Simulation summary

According to r2SCAN+rVV10, Hf0.5Zr0.5O2 (Pca2₁) doped with Ti at 12.5% of the cation sublattice (clamped to the polar phase's (001) plane at +2% biaxial strain, in its own lowest orientation, one quasi-random Hf14Zr14Ti4O64 cell) has an effective coordination number of Ti of 5.6, a mean bond length of Ti of 1.987 Å, an effective coordination number of Hf of 6.5, a mean bond length of Hf of 2.126 Å, an effective coordination number of Zr of 6.5 and a mean bond length of Zr of 2.141 Å.